Computed values

hydroxylated monoclinic (-111) HfO2 with surface densities of 2.3 × 10¹⁴ cm⁻² terminal OH, 2.3 × 10¹⁴ cm⁻² bridging OH and 2.3 × 10¹⁴ cm⁻² H2O, surface Hf atom (bonded to 6 O, and to O of the adsorbate; 2.0 Å below the adsorbate-free surface's top heavy atom) beside intact adsorbed H2O, coverage = 0.76/nm2 / r2SCAN on r2SCAN+rVV10 geometries / ground-state partial charge on Hf from Bader analysis: 2.68 e / Bader charge on Hf in the core-hole state, including the charge of the hole: 2.83 e